Calculated properties

non-crystalline In–Ga–Zn oxide with [In]:[Ga]:[Zn] = 1:3:2, O atom (of a hydroxyl; neighbours Zn at 1.98 Å (which has 5 O), In at 2.15 Å (6 O); H at 0.982 Å; 0.98 Å from the defect) at interstitial H (charge -1; as a hydroxyl; nearest metals Zn at 2.4 Å, In at 2.7 Å, In at 2.8 Å, Ga at 2.8 Å and Ga at 3.0 Å) by r2SCAN ΔSCF (remark: a learned potential made the glass; it may ionize in a larger cell; metals trap two of the electrons, and in HSE06 such forms are almost never as stable as charge +1; without the cell's charged background, about 0.2 eV higher per unit of positive charge) => oxygen 1s core-level binding energy minus its mean value in the film without defects 0.63 eV
Be-doped layered hexagonal ZnO (8.33% of cation sites, layers held flat), no applied stress, one SQS realization with cell contents Zn44Be4O48 by HSE06 on r2SCAN+rVV10 geometries (remark: this method missed its lab check) => computed VBM–CBM gap (counting any defect levels) 2.91 eV
W(110), with half a layer of O in threefold hollows (2×1), band of the symmetric W-O stretch of O bonded to three W (8 modes per cell), supercell cross-section 1.1 nm² by rev-vdW-DF2 (remark: not checked against measurements) => infrared band strength per cell for out-of-plane polarisation 34 km/mol
Cu adatom on the mixed Al–Cu termination of C2/m CuAl(20-1), ideal cut, cell with β = 125° by PBEsol + transition-state theory with r2SCAN vibrations (remark: the same calculation in r2SCAN missed its lab check on pure metals' adatoms; a lower path may exist; a lower form of the defect may exist; another, rearranged cut of this plane is lower; this ideal face wouldn't be stable in equilibrium) => log10 of the in-plane defect diffusivity perpendicular to [0-10] in cm²/s at 300 °C -13.8, common logarithm of the surface mass-transport product δD (cm³/s) across [0-10] in stoichiometric material at 100 °C -31.9, common logarithm of the surface mass-transport product δD (cm³/s) across [0-10] in stoichiometric material at 300 °C -24.0, common logarithm of the surface mass-transport product δD (cm³/s) across [0-10] in stoichiometric material at 400 °C -21.8